Calculations on In2Al2NAs3 (Pmm2) with hybrid DFT (HSE06) (remark: doubtful: it includes the strain energy of another functional's geometry) yield a formation energy from the elements of -0.42 eV per atom.